Calculated properties

compound; space group; functional; magnetic moment [Bohr magnetons per atom]
Cr2S3 (chromium(III) sulfide); R-3c; HSE; 1.20
TaB3; P-62m; r²SCAN; 0.00